DFT results

formula; theory; result
TiW(100) (Fd-3m) [bcc (100)]/SrCO3(101) (Pnma) junction; r2SCAN+rVV10; "shortest distance across the interface 2.08 Å; interface dipole barrier 2.12 eV"
Fm-3m PrH2(111) on R32 Ga7Te10(01-12); r2SCAN+rVV10; "shortest distance across the interface 2.96 Å; interface dipole barrier -1.73 eV"
W(110) (Im-3m)/MgGeN2(010) (Pna21) junction; r2SCAN+rVV10; "shortest distance across the interface 1.88 Å; interface dipole barrier 1.23 eV"
LaSb(100) (Fm-3m)/HgI2(001) (P42/nmc) junction; r2SCAN+rVV10; "shortest distance across the interface 3.37 Å; interface dipole barrier -0.979 eV"
W(110) (Im-3m)/Bi2Al4O9(010) (Pbam) junction; r2SCAN+rVV10; "shortest distance across the interface 1.79 Å; interface dipole barrier 0.171 eV"
PrH2(111) (Fm-3m)/KPrTe2(10-11) (R-3m) junction, lattice match 4; r2SCAN+rVV10; "shortest distance across the interface 2.32 Å; interface dipole barrier -0.103 eV"
Bi3Se4(0001) (R-3m)/CaF2(111) (Fm-3m) junction, lattice match 2; r2SCAN+rVV10; "shortest distance across the interface 3.03 Å; interface dipole barrier 0.145 eV"
Nb5Se4(110) (I4/m)/InSbS3(001) (Pnma) junction; r2SCAN+rVV10; "shortest distance across the interface 2.62 Å; interface dipole barrier -0.575 eV"
NbN(100) (Fm-3m)/ZnFe2O4(100) (Fd-3m) junction; r2SCAN+rVV10; "shortest distance across the interface 1.74 Å; interface dipole barrier -2.61 eV"
Mg(0001) (P63/mmc)/CdCl2(0001) (R-3m) junction; r2SCAN+rVV10; "shortest distance across the interface 3.50 Å; interface dipole barrier -0.141 eV"
I4/mcm Cr5B3(112) on R-3m Bi2GeTe4(0001); r2SCAN+rVV10; "shortest distance across the interface 2.52 Å; interface dipole barrier 0.234 eV"
TiN(100) (Fm-3m)/MnTe(10-10) (P63/mmc) junction; r2SCAN+rVV10; "shortest distance across the interface 3.11 Å; interface dipole barrier -1.59 eV"
P4/nmm InBi(102) on P42/mnm Bi2MgO6(101), fit 2; r2SCAN+rVV10; "shortest distance across the interface 2.02 Å; interface dipole barrier -1.92 eV"
In2Ge2O7(010) (C2/m)/C(111) (Fd-3m) junction; r2SCAN+rVV10; shortest distance across the interface 1.46 Å
W(111) (Pm-3n)/SrIn2P2(0001) (P63/mmc) junction; r2SCAN+rVV10; "shortest distance across the interface 2.67 Å; interface dipole barrier 0.533 eV"
Cu3Al(100) (Pmmn)/InSe(0001) (P63/mmc) junction; r2SCAN+rVV10; "shortest distance across the interface 2.47 Å; interface dipole barrier 0.452 eV"